First-principles data

| crystal | symmetry | system | method | κ_C/(κ_P + κ_C) at T = 300 K (MLIP-based phonon BTE, mass substitution on one element) [%] | 4ph share of the total scattering rate of heat-carrying phonons at 300 K (phonon BTE with an ML potential, mass substitution on one element) [%] | phonon mean free path at 50% cumulative lattice thermal conductivity at 300 K (BTE, machine-learning potential, one element's mass changed) [nm] | κ_lat(300 K) along the a axis from the BTE with MLIP force constants and mass substitution on one element [W/(m K)] | b-axis lattice thermal conductivity κ_lat at 300 K with mass substitution on one element (machine-learned interatomic potential, phonon BTE) [W/(m K)] | κ_lat,c (300 K, BTE, ML potential, mass substitution on one element) [W/(m K)] |
|---|---|---|---|---|---|---|---|---|---|
| Be₄SiAs₂Se₃ | I-4m2 | temperature: 300, mass of: Be, mass: 28.0 | Boltzmann equation in PET-MAD, on a structure that the potential relaxed and DFT didn't, with Be's mass set to 28 | 0.44 | 6.9 | 155.8 | 54.11 | 54.11 | 33.55 |
| CuIn₂PS₂ | I-4m2 | temperature: 300, mass of: S, mass: 79.0 | Boltzmann equation in PET-MAD, on a structure that the potential relaxed and DFT didn't, with S's mass set to 79 | 1.45 | 18.3 | 158.2 | 7.20 | 7.20 | 5.58 |
| LaSc₃O₆ | Ia-3 | temperature: 300, mass of: La, mass: 45.0 | Boltzmann equation in PET-MAD, on a structure that the potential relaxed and DFT didn't, with La's mass set to 45 | 52.16 | 6.3 | 6.1 | 2.03 | 2.03 | 2.03 |
| ordered Hg₀.₅Cd₀.₅S | I-42d | temperature: 300, grain: 50, mass of: Hg, mass: 112.4 | Boltzmann equation in PET-MAD, on a structure that the potential relaxed and DFT didn't, with Hg's mass set to 112.4 | 16.08 | 41.5 | 7.1 | 1.00 | 1.00 | 1.11 |
| LiGaTe₂ | I-42d | temperature: 300, mass of: Li, mass: 107.9 | Boltzmann equation in PET-MAD, on a structure that the potential relaxed and DFT didn't, with Li's mass set to 107.9 | 2.85 | 13.2 | 73.8 | 2.49 | 2.49 | 2.91 |
| Ca₃CdCo₈O₁₆ | Pm | temperature: 300, mass of: Cd, mass: 40.1 | Boltzmann equation in PET-MAD, on a structure that the potential relaxed and DFT didn't, with Cd's mass set to 40.1 | 2.06 | 3.6 | 54.5 | 12.87 | 42.49 | 16.79 |
| Li2Zn3Ge3O4N4 | P-4 | temperature: 300, mass of: Li, mass: 69.0 | Boltzmann equation in PET-MAD, on a structure that the potential relaxed and DFT didn't, with Li's mass set to 69 | 1.44 | 4.1 | 93.5 | 17.96 | 17.96 | 9.47 |
| Fe2VAl | Fm-3m | temperature: 300, mass of: Al, mass: 9.0 | Boltzmann equation in PET-MAD, on a structure that the potential relaxed and DFT didn't, with Al's mass set to 9 | 0.00 | 21.0 | 251.8 | 202.05 | 202.05 | 202.05 |
| MgBeSe₂ | I-42d | temperature: 300, mass of: Mg, mass: 108.0 | Boltzmann equation in PET-MAD, on a structure that the potential relaxed and DFT didn't, with Mg's mass set to 108 | 1.35 | 6.4 | 136.1 | 10.78 | 10.78 | 8.70 |
| LiAgCdSnSe₄ | I-4 | temperature: 300, mass of: Li, mass: 8.0 | Boltzmann equation in PET-MAD, on a structure that the potential relaxed and DFT didn't, with Li's mass set to 8 | 5.21 | 25.6 | 53.8 | 1.49 | 1.49 | 1.28 |
| Mg4W3Mo3O16 | P3m1 | temperature: 300, mass of: Mg, mass: 65.4 | Boltzmann equation in PET-MAD, on a structure that the potential relaxed and DFT didn't, with Mg's mass set to 65.4 | 1.73 | 2.6 | 68.8 | 15.50 | 15.50 | 6.57 |
| CuPtO₂ | Pmna | temperature: 300, mass of: Pt, mass: 106.4 | Boltzmann equation in PET-MAD, on a structure that the potential relaxed and DFT didn't, with Pt's mass set to 106.4 | 0.65 | 14.7 | 85.4 | 30.47 | 21.88 | 25.84 |
| LiScPt₂Be₈ | R3m | temperature: 300, mass of: Sc, mass: 175.0 | Boltzmann equation in PET-MAD, on a structure that the potential relaxed and DFT didn't, with Sc's mass set to 175 | 4.70 | 7.5 | 53.9 | 6.77 | 6.77 | 5.01 |
| LiHg₂InTe₄ | I-4 | temperature: 300, mass of: Hg, mass: 134.0 | Boltzmann equation in PET-MAD, on a structure that the potential relaxed and DFT didn't, with Hg's mass set to 134 | 5.15 | 25.6 | 83.9 | 1.35 | 1.35 | 1.26 |